Calculated properties

| Crystal | System | Method | Remark | Result |
|---|---|---|---|---|
| reaction Ru(CH2CHCHCH2)(PhEt)* → Ru(PhEt)* + CH2CHCHCH2* on Ru(10-15) precovered with 5.9 O per nm² | 1.69 nm² cell, PhEt: ethylbenzene | harmonic transition-state theory on rev-vdW-DF2 | this method missed its lab check on clean surfaces' barriers; the layer rearranges into a higher form than its reference, and a lower one may exist; the search may have missed a lower arrangement of the layer; may be too fast, as any rise to the separated fragments isn't counted | lg(k_fwd/s⁻¹) at 200 °C 12.3; lg(k_fwd/s⁻¹) at 300 °C 12.4; lg(k_fwd/s⁻¹) at 400 °C 12.5; base-10 logarithm of the reaction probability per incident gas molecule at 300 °C, if not blocked by the layer 0.0 |
| decomposition step of surface-bound cyclic CCH2CH2CHCHCHCH2CH to cyclic CCH2CH2CCHCH2CHCH plus adsorbed H on Ir(100) | - | harmonic transition-state theory on optB88-vdW//rev-vdW-DF2 | the same calculation in rev-vdW-DF2 missed its lab check on barriers | lg(k_fwd/s⁻¹) at 200 °C 9.0; lg(k_fwd/s⁻¹) at 300 °C 9.6; lg(k_fwd/s⁻¹) at 400 °C 10.1; lg(k_rev/s⁻¹) at 300 °C, site-normalised, unit coverages 7.1 |
| surface step CH2CH(O)CCH* + O* → CHCCH(CH)O* + OH* on the (100) face of rhodium | - | harmonic transition-state theory on r2SCAN+rVV10//rev-vdW-DF2 | the same calculation in rev-vdW-DF2 missed its lab check on barriers | log10 of the forward rate constant in site⁻¹ s⁻¹ at 200 °C and unit coverages 1.7; log10 of the forward rate constant in site⁻¹ s⁻¹ at 300 °C and unit coverages 3.6; log10 of the forward rate constant in site⁻¹ s⁻¹ at 400 °C and unit coverages 5.0; lg(k_rev/s⁻¹) at 300 °C, site-normalised, unit coverages 3.4 |
| Mo(PF3)6* → Mo(PF3)5* + PF3* on Mo(110) precovered with 4.6 N atoms/nm² | 1.75 nm² cell | harmonic transition-state theory on optB88-vdW//rev-vdW-DF2 | the same calculation in rev-vdW-DF2 missed its lab check on clean surfaces' barriers; the layer rearranges into a higher form than its reference, and a lower one may exist; the search may have missed a lower arrangement of the layer; only an estimate, as no saddle converged | lg(k_fwd/s⁻¹) at 200 °C -8.2; lg(k_fwd/s⁻¹) at 300 °C -4.6; lg(k_fwd/s⁻¹) at 400 °C -2.0; base-10 logarithm of the reaction probability per incident gas molecule at 300 °C, if not blocked by the layer -15.7 |